Computed values

| Formula | System | Method | Remark | Result |
|---|---|---|---|---|
| isolated N⁰–S⁰ atom pair | lowest-energy electronic solution found, classical scattering integral over the repulsive part of the pair potential, energy as E_CM | scalar-relativistic MP2 | not checked against measurements | diffusion cross section at 100 eV 2.00 Å²; diffusion cross section at 300 eV 1.10 Å²; diffusion cross section at 1000 eV 0.446 Å²; diffusion cross section at 3000 eV 0.174 Å² |
| an isolated pair of neutral Ne and As atoms | lowest electronic state found, classical scattering by the repulsive part of the potential, by centre-of-mass energy | scalar-relativistic CCSD(T) | not checked against measurements | diffusion cross section at 100 eV 2.74 Å²; diffusion cross section at 300 eV 1.65 Å²; diffusion cross section at 1000 eV 0.788 Å²; diffusion cross section at 3000 eV 0.357 Å² |
| isolated Cl⁰–Bi⁰ atom pair | lowest-energy electronic solution found, classical scattering integral over the repulsive part of the pair potential, energy as E_CM | scalar-relativistic MP2 | not checked against measurements | diffusion cross section at 100 eV 4.84 Å²; diffusion cross section at 300 eV 2.93 Å²; diffusion cross section at 1000 eV 1.55 Å²; diffusion cross section at 3000 eV 0.788 Å² |
| isolated V⁰–Pd⁰ atom pair | lowest-energy electronic solution found, classical scattering integral over the repulsive part of the pair potential, energy as E_CM | scalar-relativistic r²SCAN | not checked against measurements | diffusion cross section at 100 eV 3.79 Å²; diffusion cross section at 300 eV 2.42 Å²; diffusion cross section at 1000 eV 1.37 Å²; diffusion cross section at 3000 eV 0.713 Å² |
| isolated Ar⁰–Os⁰ atom pair | lowest-energy electronic solution found, classical scattering integral over the repulsive part of the pair potential, energy as E_CM | scalar-relativistic ωB97M-V | not checked against measurements | diffusion cross section at 100 eV 4.19 Å²; diffusion cross section at 300 eV 2.63 Å²; diffusion cross section at 1000 eV 1.43 Å²; diffusion cross section at 3000 eV 0.741 Å² |
| isolated Cr⁰–Kr⁰ atom pair | lowest-energy electronic solution found, classical scattering integral over the repulsive part of the pair potential, energy as E_CM | scalar-relativistic CCSD(T) | not checked against measurements; less sure, as one determinant describes the pair poorly | diffusion cross section at 100 eV 4.06 Å²; diffusion cross section at 300 eV 2.45 Å²; diffusion cross section at 1000 eV 1.28 Å² |
| Ni + Ni system (two neutral atoms in free space) | lowest-energy electronic solution found, classical scattering integral over the repulsive part of the pair potential, energy as E_CM | scalar-relativistic PBE0 | not checked against measurements | diffusion cross section at 100 eV 3.24 Å²; diffusion cross section at 300 eV 2.03 Å²; diffusion cross section at 1000 eV 1.08 Å²; diffusion cross section at 3000 eV 0.572 Å² |
| isolated K⁰–Ni⁰ atom pair | lowest-energy electronic solution found, classical scattering integral over the repulsive part of the pair potential, energy as E_CM | scalar-relativistic LDA | not checked against measurements | diffusion cross section at 100 eV 2.99 Å²; diffusion cross section at 300 eV 1.81 Å²; diffusion cross section at 1000 eV 0.983 Å²; diffusion cross section at 3000 eV 0.479 Å² |
| isolated Xe⁰–Tl⁰ atom pair | lowest-energy electronic solution found, classical scattering integral over the repulsive part of the pair potential, energy as E_CM | scalar-relativistic CCSD(T) | not checked against measurements; less sure, as one determinant describes the pair poorly | diffusion cross section at 1000 eV 2.37 Å²; diffusion cross section at 3000 eV 1.32 Å² |
| isolated Y⁰–Xe⁰ atom pair | lowest-energy electronic solution found, classical scattering integral over the repulsive part of the pair potential, energy as E_CM | scalar-relativistic CCSD(T) | not checked against measurements; less sure, as one determinant describes the pair poorly | diffusion cross section at 100 eV 6.14 Å²; diffusion cross section at 300 eV 3.66 Å²; diffusion cross section at 1000 eV 1.93 Å²; diffusion cross section at 3000 eV 1.02 Å² |
| an isolated pair of neutral In and Lu atoms | lowest electronic state found, classical scattering by the repulsive part of the potential, by centre-of-mass energy | scalar-relativistic ωB97M-V | not checked against measurements | diffusion cross section at 100 eV 5.44 Å²; diffusion cross section at 300 eV 3.45 Å²; diffusion cross section at 1000 eV 1.99 Å²; diffusion cross section at 3000 eV 1.12 Å² |
| isolated Br⁰–Ta⁰ atom pair | lowest-energy electronic solution found, classical scattering integral over the repulsive part of the pair potential, energy as E_CM | scalar-relativistic MP2 | not checked against measurements; less sure, as one determinant describes the pair poorly | diffusion cross section at 100 eV 4.89 Å²; diffusion cross section at 300 eV 3.12 Å²; diffusion cross section at 1000 eV 1.74 Å² |
| isolated K⁰–Ba⁰ atom pair | lowest-energy electronic solution found, classical scattering integral over the repulsive part of the pair potential, energy as E_CM | scalar-relativistic CCSD(T) | not checked against measurements | diffusion cross section at 100 eV 5.28 Å²; diffusion cross section at 300 eV 3.04 Å²; diffusion cross section at 1000 eV 1.48 Å²; diffusion cross section at 3000 eV 0.725 Å² |
| an isolated pair of neutral Zn and Cs atoms | lowest electronic state found, classical scattering by the repulsive part of the potential, by centre-of-mass energy | scalar-relativistic ωB97M-V | not checked against measurements | diffusion cross section at 100 eV 4.70 Å²; diffusion cross section at 300 eV 2.92 Å²; diffusion cross section at 1000 eV 1.64 Å²; diffusion cross section at 3000 eV 0.860 Å² |
| an isolated pair of neutral Na and Pt atoms | lowest electronic state found, classical scattering by the repulsive part of the potential, by centre-of-mass energy | scalar-relativistic MP2 | not checked against measurements; less sure, as one determinant describes the pair poorly | diffusion cross section at 300 eV 2.24 Å²; diffusion cross section at 1000 eV 1.15 Å² |
| isolated Na⁰–Ca⁰ atom pair | lowest-energy electronic solution found, classical scattering integral over the repulsive part of the pair potential, energy as E_CM | scalar-relativistic LDA | not checked against measurements | diffusion cross section at 100 eV 2.90 Å²; diffusion cross section at 300 eV 1.48 Å²; diffusion cross section at 1000 eV 0.684 Å²; diffusion cross section at 3000 eV 0.284 Å² |
| an isolated pair of neutral P and Au atoms | lowest electronic state found, classical scattering by the repulsive part of the potential, by centre-of-mass energy | scalar-relativistic LDA | not checked against measurements | diffusion cross section at 100 eV 3.98 Å²; diffusion cross section at 300 eV 2.55 Å²; diffusion cross section at 1000 eV 1.37 Å²; diffusion cross section at 3000 eV 0.694 Å² |
| an isolated pair of neutral C and F atoms | lowest electronic state found, classical scattering by the repulsive part of the potential, by centre-of-mass energy | scalar-relativistic r²SCAN | not checked against measurements | diffusion cross section at 100 eV 1.17 Å²; diffusion cross section at 300 eV 0.660 Å²; diffusion cross section at 1000 eV 0.258 Å²; diffusion cross section at 3000 eV 0.0853 Å² |
| isolated F⁰–Cu⁰ atom pair | lowest-energy electronic solution found, classical scattering integral over the repulsive part of the pair potential, energy as E_CM | scalar-relativistic LDA | not checked against measurements | diffusion cross section at 100 eV 2.26 Å²; diffusion cross section at 300 eV 1.31 Å²; diffusion cross section at 1000 eV 0.642 Å²; diffusion cross section at 3000 eV 0.297 Å² |
| isolated Al⁰–Cr⁰ atom pair | lowest-energy electronic solution found, classical scattering integral over the repulsive part of the pair potential, energy as E_CM | scalar-relativistic Hartree-Fock | not checked against measurements | diffusion cross section at 100 eV 3.12 Å²; diffusion cross section at 300 eV 1.77 Å²; diffusion cross section at 1000 eV 0.786 Å²; diffusion cross section at 3000 eV 0.354 Å² |
| isolated Si⁰–Sb⁰ atom pair | lowest-energy electronic solution found, classical scattering integral over the repulsive part of the pair potential, energy as E_CM | scalar-relativistic ωB97M-V | not checked against measurements | diffusion cross section at 100 eV 4.02 Å²; diffusion cross section at 300 eV 2.40 Å²; diffusion cross section at 1000 eV 1.25 Å² |
| isolated Ne⁰–Ba⁰ atom pair | lowest-energy electronic solution found, classical scattering integral over the repulsive part of the pair potential, energy as E_CM | scalar-relativistic PBE0 | not checked against measurements | diffusion cross section at 100 eV 3.58 Å²; diffusion cross section at 300 eV 2.13 Å²; diffusion cross section at 1000 eV 1.07 Å² |
| an isolated pair of neutral Ne and Cu atoms | lowest electronic state found, classical scattering by the repulsive part of the potential, by centre-of-mass energy | scalar-relativistic LDA | not checked against measurements | diffusion cross section at 100 eV 2.54 Å²; diffusion cross section at 300 eV 1.46 Å²; diffusion cross section at 1000 eV 0.694 Å²; diffusion cross section at 3000 eV 0.322 Å² |
| an isolated pair of neutral S and Ta atoms | lowest electronic state found, classical scattering by the repulsive part of the potential, by centre-of-mass energy | scalar-relativistic PBE0 | not checked against measurements | diffusion cross section at 100 eV 4.03 Å²; diffusion cross section at 300 eV 2.50 Å²; diffusion cross section at 1000 eV 1.32 Å²; diffusion cross section at 3000 eV 0.677 Å² |
| isolated Be⁰–Tl⁰ atom pair | lowest-energy electronic solution found, classical scattering integral over the repulsive part of the pair potential, energy as E_CM | scalar-relativistic ωB97M-V | not checked against measurements | diffusion cross section at 100 eV 2.69 Å²; diffusion cross section at 300 eV 1.50 Å²; diffusion cross section at 1000 eV 0.685 Å²; diffusion cross section at 3000 eV 0.299 Å² |
| isolated Cu⁰–Ir⁰ atom pair | lowest-energy electronic solution found, classical scattering integral over the repulsive part of the pair potential, energy as E_CM | scalar-relativistic CCSD(T) | not checked against measurements | diffusion cross section at 100 eV 4.27 Å² |
| isolated Si⁰–Kr⁰ atom pair | lowest-energy electronic solution found, classical scattering integral over the repulsive part of the pair potential, energy as E_CM | scalar-relativistic Hartree-Fock | not checked against measurements | diffusion cross section at 100 eV 3.96 Å²; diffusion cross section at 300 eV 2.17 Å²; diffusion cross section at 1000 eV 1.04 Å²; diffusion cross section at 3000 eV 0.481 Å² |
| isolated Sb⁰–Ir⁰ atom pair | lowest-energy electronic solution found, classical scattering integral over the repulsive part of the pair potential, energy as E_CM | scalar-relativistic MP2 | not checked against measurements | diffusion cross section at 100 eV 5.65 Å²; diffusion cross section at 300 eV 3.77 Å² |
| isolated Cl⁰–Kr⁰ atom pair | lowest-energy electronic solution found, classical scattering integral over the repulsive part of the pair potential, energy as E_CM | scalar-relativistic LDA | not checked against measurements | diffusion cross section at 100 eV 4.04 Å²; diffusion cross section at 300 eV 2.37 Å²; diffusion cross section at 1000 eV 1.13 Å²; diffusion cross section at 3000 eV 0.541 Å² |
| isolated Si⁰–Rb⁰ atom pair | lowest-energy electronic solution found, classical scattering integral over the repulsive part of the pair potential, energy as E_CM | scalar-relativistic ωB97M-V | not checked against measurements | diffusion cross section at 100 eV 4.00 Å²; diffusion cross section at 300 eV 2.22 Å²; diffusion cross section at 1000 eV 1.06 Å²; diffusion cross section at 3000 eV 0.490 Å² |
| isolated Sn⁰–Lu⁰ atom pair | lowest-energy electronic solution found, classical scattering integral over the repulsive part of the pair potential, energy as E_CM | scalar-relativistic CCSD(T) | not checked against measurements | diffusion cross section at 100 eV 5.52 Å² |
| an isolated pair of neutral K and Bi atoms | lowest electronic state found, classical scattering by the repulsive part of the potential, by centre-of-mass energy | scalar-relativistic r²SCAN | not checked against measurements | diffusion cross section at 100 eV 5.16 Å²; diffusion cross section at 300 eV 3.09 Å²; diffusion cross section at 1000 eV 1.62 Å²; diffusion cross section at 3000 eV 0.831 Å² |